reaction Ru(cymene)(tmm)* → Ru(cyclo[C(CH(CH3)2)CHCHC(CH2)CHCH])(tmm)* + H* on Ru(0001) precovered with 7.5 NH per nm², 1.59 nm² cell, cymene: p-cymene, tmm: trimethylenemethane
functional: harmonic transition-state theory on rev-vdW-DF2
remark: this method missed its lab check on clean surfaces' barriers; the layer has a lower arrangement that the search missed; may be too fast, as any rise to the separated fragments isn't counted
log10(k_1/s⁻¹), forward step, T = 200 °C: 6.1
log10(k_1/s⁻¹), forward step, T = 300 °C: 7.2
log10(k_1/s⁻¹), forward step, T = 400 °C: 7.9

N/H anion-codoped Pca21 HfO2, N on 3.12% and H on 3.12% of the anion sublattice, uniform P → −P switching, O through the cation planes via Pbcm, unstressed Hf32O60N2H2 cell
functional: r²SCAN
remark: not checked against measurements
energy barrier to polarisation reversal, ΔE_b: 172.7 meV per formula unit
energy of the polarization-reversed state with respect to the starting state, for a fixed dopant arrangement: 14.6 meV per formula unit
c-axis spontaneous polarization, half the polarization change on switching: 67.6 μC/cm2

a single W adatom on V(110)
functional: r2SCAN+rVV10
remark: this method missed its lab check on metal adatoms; the slab's magnetism may be an artefact
ΔE_ads from the free atom (negative = exothermic): -6.139 eV

reaction HfH(NH2)CpCl2* → HfHCpCl2* + NH2* on Hf/N-terminated HfN(100)
functional: optB88-vdW//rev-vdW-DF2
remark: the same calculation in rev-vdW-DF2 missed its lab check
barrier height from the adsorbed reactant to the transition state: 0.76 eV

gaseous Cd(OH), name: hydroxocadmium
functional: binary-encounter-Bethe (BEB) theory on G0W0 levels//ωB97X-D3(BJ)
remark: not checked against measurements
10 eV total electron ionisation (EI) cross-section: 0.214 Å²
12 eV total electron ionisation (EI) cross-section: 0.706 Å²
15 eV total electron ionisation (EI) cross-section: 1.50 Å²
20 eV total electron ionisation (EI) cross-section: 2.78 Å²
30 eV total electron ionisation (EI) cross-section: 4.81 Å²
50 eV total electron ionisation (EI) cross-section: 6.60 Å²

a regular Si-Si bond with added O near the interface of SiO2 on relaxed Si0.25Ge0.75(001), 0.7 Å into the Si0.25Ge0.75 from interface 2
functional: HISS
remark: one site in one model; one charge is only metastable; its rebonding leaves an atom further out short of a bond; the same calculation in HSE06 missed its lab check
Fermi level position above the Si0.25Ge0.75 VBM where the stable charge state changes between 0 and -1: 2.97 eV
Fermi level position above the Si0.25Ge0.75 VBM where the stable charge state changes between 0 and -2: 2.10 eV
Fermi level position above the Si0.25Ge0.75 VBM where the stable charge state changes between -1 and -2: 1.22 eV

wurtzite GaN with Ca on 8.33% of the cation sites and Zr on 8.33% of the cation sites, (0001) film at -2% biaxial strain, one quasi-random Ga40Ca4Zr4N48 cell, uniform polarization reversal through the layered hexagonal structure
functional: HSE06 on r2SCAN+rVV10 geometries
remark: not checked against measurements
energy barrier to polarisation reversal, ΔE_b: 524.3 meV per formula unit

F on O's site in amorphous In-Ga-Zn oxide (In:Ga:Zn = 2:2:1), at an O site originally bonded to In at 2.10 Å, In at 2.11 Å, In at 2.16 Å, In at 2.65 Å, Fermi level at the conduction band minimum, against ½F2 and ½O2
functional: HISS
remark: a learned potential made the glass; not checked against measurements; one site in one model
formation energy in charge state +1: -0.50 eV